Calculated properties

| crystal | case | method | remark | result |
|---|---|---|---|---|
| BH₃* on Rh(100) | - | detailed balance with unit sticking on RPBE//rev-vdW-DF2 | the same calculation in rev-vdW-DF2 missed its lab check on binding energies | base-10 logarithm of the desorption rate constant in s⁻¹ at 200 °C -8.2; base-10 logarithm of the desorption rate constant in s⁻¹ at 300 °C -4.0; base-10 logarithm of the desorption rate constant in s⁻¹ at 400 °C -1.0 |
| CH₃N(CH₃)CH₂CHCH₂ on the (101) face of Al/Cu-terminated θ-CuAl₂ | - | detailed balance with unit sticking on optB88-vdW//rev-vdW-DF2 | the same calculation in rev-vdW-DF2 missed its lab check on binding energies | base-10 logarithm of the desorption rate constant in s⁻¹ at 200 °C 3.8; base-10 logarithm of the desorption rate constant in s⁻¹ at 300 °C 6.4; base-10 logarithm of the desorption rate constant in s⁻¹ at 400 °C 8.3 |
| Al(CH3CH(CH2)CH3)2(dmap) adsorbed on Al-terminated NiAl(100) | dmap: 1-dimethylamino-2-propoxide | detailed balance with unit sticking on optB88-vdW//rev-vdW-DF2 | the same calculation in rev-vdW-DF2 missed its lab check on binding energies | base-10 logarithm of the desorption rate constant in s⁻¹ at 200 °C -10.0; base-10 logarithm of the desorption rate constant in s⁻¹ at 300 °C -4.8; base-10 logarithm of the desorption rate constant in s⁻¹ at 400 °C -1.2 |
| CH3NCH2 adsorbed on Al-terminated D023-ZrAl3(110) | - | detailed balance with unit sticking on rev-vdW-DF2 | this method missed its lab check on binding energies | base-10 logarithm of the desorption rate constant in s⁻¹ at 200 °C 1.7; base-10 logarithm of the desorption rate constant in s⁻¹ at 300 °C 4.6; base-10 logarithm of the desorption rate constant in s⁻¹ at 400 °C 6.5 |
| IrO₃* on Ir(100) | - | detailed balance with unit sticking on rev-vdW-DF2 | this method missed its lab check on binding energies; some starts fell apart, so it may be short-lived | base-10 logarithm of the desorption rate constant in s⁻¹ at 200 °C -22.6; base-10 logarithm of the desorption rate constant in s⁻¹ at 300 °C -15.5; base-10 logarithm of the desorption rate constant in s⁻¹ at 400 °C -10.5 |
| RuO4 adsorbed on Al/Ru-terminated RuAl(110) | - | detailed balance with unit sticking on optB88-vdW//rev-vdW-DF2 | the same calculation in rev-vdW-DF2 missed its lab check on binding energies | base-10 logarithm of the desorption rate constant in s⁻¹ at 200 °C -53.0; base-10 logarithm of the desorption rate constant in s⁻¹ at 300 °C -40.7; base-10 logarithm of the desorption rate constant in s⁻¹ at 400 °C -32.1 |
| TiF₃ surface species on C54-TiSi₂(131) with Si and Ti in the outermost layer (axis lengths a < b < c) | - | detailed balance with unit sticking on r2SCAN+rVV10//rev-vdW-DF2 | the same calculation in rev-vdW-DF2 missed its lab check on binding energies | base-10 logarithm of the desorption rate constant in s⁻¹ at 200 °C -25.8; base-10 logarithm of the desorption rate constant in s⁻¹ at 300 °C -18.2; base-10 logarithm of the desorption rate constant in s⁻¹ at 400 °C -12.9 |
| Ni(CH2CHCH2)2 adsorbed on Ni/Si-terminated NiSi(010) (axes b < a < c) | - | detailed balance with unit sticking on r2SCAN+rVV10//rev-vdW-DF2 | the same calculation in rev-vdW-DF2 missed its lab check on binding energies; some starts fell apart, so it may be short-lived | base-10 logarithm of the desorption rate constant in s⁻¹ at 200 °C -23.1; base-10 logarithm of the desorption rate constant in s⁻¹ at 300 °C -15.8; base-10 logarithm of the desorption rate constant in s⁻¹ at 400 °C -10.6 |
| cyclo[CH₂CH₂CH₂CH₂CH₂CH₂CH₂CH₂] on the Al/Cu-terminated η2-CuAl(001) surface (b < c < a setting) | - | detailed balance with unit sticking on rev-vdW-DF2 | this method missed its lab check on binding energies | base-10 logarithm of the desorption rate constant in s⁻¹ at 200 °C 10.5; base-10 logarithm of the desorption rate constant in s⁻¹ at 300 °C 11.5; base-10 logarithm of the desorption rate constant in s⁻¹ at 400 °C 12.1 |
| AlCpI2 adsorbed on Al-terminated Ni2Al3(10-11) | - | detailed balance with unit sticking on r2SCAN+rVV10//rev-vdW-DF2 | the same calculation in rev-vdW-DF2 missed its lab check on binding energies; an adsorbate's ring lies on the surface, and has nearly left its metal; some starts fell apart, so it may be short-lived | base-10 logarithm of the desorption rate constant in s⁻¹ at 200 °C -10.5; base-10 logarithm of the desorption rate constant in s⁻¹ at 300 °C -5.3; base-10 logarithm of the desorption rate constant in s⁻¹ at 400 °C -1.8 |
| SiCl3CH3 adsorbed on Si/Ti-terminated Ti5Si3(0001) | - | detailed balance with unit sticking on rev-vdW-DF2 | this method missed its lab check on binding energies; the program warned about an electronic state | base-10 logarithm of the desorption rate constant in s⁻¹ at 200 °C 6.5; base-10 logarithm of the desorption rate constant in s⁻¹ at 300 °C 8.3; base-10 logarithm of the desorption rate constant in s⁻¹ at 400 °C 9.5 |
| Al(Me-amd)(CH₃)₂ on the Ni(111) slab | Me-amd: N,N'-dimethylacetamidinate | detailed balance with unit sticking on r2SCAN+rVV10//rev-vdW-DF2 | the same calculation in rev-vdW-DF2 missed its lab check on binding energies | base-10 logarithm of the desorption rate constant in s⁻¹ at 200 °C -1.2; base-10 logarithm of the desorption rate constant in s⁻¹ at 300 °C 2.6 |
| adsorbed Mo(CO)₆ on the Mo–Si-terminated t-MoSi₂(110) surface (t = tetragonal) | - | detailed balance with unit sticking on optB88-vdW//rev-vdW-DF2 | the same calculation in rev-vdW-DF2 missed its lab check on binding energies | base-10 logarithm of the desorption rate constant in s⁻¹ at 200 °C 5.6; base-10 logarithm of the desorption rate constant in s⁻¹ at 300 °C 7.7; base-10 logarithm of the desorption rate constant in s⁻¹ at 400 °C 9.1 |
| Al(Me-amd)I2 surface species on Al/Sc-terminated Al₃Sc(111) | Me-amd: N,N'-dimethylacetamidinate | detailed balance with unit sticking on r2SCAN+rVV10//rev-vdW-DF2 | the same calculation in rev-vdW-DF2 missed its lab check on binding energies; an adsorbate has partly split; some starts fell apart, so it may be short-lived | base-10 logarithm of the desorption rate constant in s⁻¹ at 200 °C -2.2; base-10 logarithm of the desorption rate constant in s⁻¹ at 300 °C 1.5 |
| ZnF₂* on Pt(111) | - | detailed balance with unit sticking on rev-vdW-DF2 | this method missed its lab check on binding energies | base-10 logarithm of the desorption rate constant in s⁻¹ at 200 °C 3.8; base-10 logarithm of the desorption rate constant in s⁻¹ at 300 °C 5.7; base-10 logarithm of the desorption rate constant in s⁻¹ at 400 °C 7.0 |
| cyclo[CH(SiH3)CHCHCHCH] adsorbed on Si-terminated HfSi(210) (axes b < c < a) | - | detailed balance with unit sticking on optB88-vdW//rev-vdW-DF2 | the same calculation in rev-vdW-DF2 missed its lab check on binding energies | base-10 logarithm of the desorption rate constant in s⁻¹ at 200 °C -1.1; base-10 logarithm of the desorption rate constant in s⁻¹ at 300 °C 2.3; base-10 logarithm of the desorption rate constant in s⁻¹ at 400 °C 4.7 |
| Al(CH₃CH(CH₂)CH₃)2(Me-amd)/IrAl(110) (Al/Ir-terminated) | Me-amd: N,N'-dimethylacetamidinate | detailed balance with unit sticking on optB88-vdW//rev-vdW-DF2 | the same calculation in rev-vdW-DF2 missed its lab check on binding energies | base-10 logarithm of the desorption rate constant in s⁻¹ at 300 °C 0.8 |
| SiH₃CH₃ adspecies on the Si termination of Mo₅Si₃(110) | - | detailed balance with unit sticking on RPBE//rev-vdW-DF2 | the same calculation in rev-vdW-DF2 missed its lab check on binding energies; some starts fell apart, so it may be short-lived | base-10 logarithm of the desorption rate constant in s⁻¹ at 200 °C 11.7; base-10 logarithm of the desorption rate constant in s⁻¹ at 300 °C 12.5; base-10 logarithm of the desorption rate constant in s⁻¹ at 400 °C 13.0 |
| SiH₃Br* on ScSi(010) (Sc/Si termination, cell with c < a < b) | - | detailed balance with unit sticking on rev-vdW-DF2 | this method missed its lab check on binding energies; some starts fell apart, so it may be short-lived | base-10 logarithm of the desorption rate constant in s⁻¹ at 200 °C -2.0; base-10 logarithm of the desorption rate constant in s⁻¹ at 300 °C 1.1; base-10 logarithm of the desorption rate constant in s⁻¹ at 400 °C 3.3 |
| HfI₄ on the Hf/N-terminated (100) surface of HfN | - | detailed balance with unit sticking on rev-vdW-DF2 | this method missed its lab check on binding energies | base-10 logarithm of the desorption rate constant in s⁻¹ at 200 °C -31.9; base-10 logarithm of the desorption rate constant in s⁻¹ at 300 °C -23.2; base-10 logarithm of the desorption rate constant in s⁻¹ at 400 °C -17.1 |
| Al(Me-amd)Cl₂ surface species on Al/Co-terminated CoAl(110) | Me-amd: N,N'-dimethylacetamidinate | detailed balance with unit sticking on optB88-vdW//rev-vdW-DF2 | the same calculation in rev-vdW-DF2 missed its lab check on binding energies | base-10 logarithm of the desorption rate constant in s⁻¹ at 200 °C -0.6 |